Simulation summary

Compound  Symmetry  Theory  Remark  Formation energy from the elements [eV atom⁻¹]
TaNb2Pt3  P4/mmm, tetragonal  vdW-DF-cx  doubtful: it includes the strain energy of another functional's geometry  -0.67
Ba2ZrPbO6  I4/m  PBEsol  -  -2.63
Ru2GeSn  P4/mmm  PBEsol  -  -0.18
CuPd5As  P4/mmm  SevenNet-0 (machine-learned potential)  -  -0.26